First-principles data

Sr<sub>4</sub>La<sub>5</sub>In<sub>5</sub>Ta<sub>2</sub>O<sub>24</sub> [P-1, #2], (-131) face by r²SCAN -> ionisation energy 5.7 eV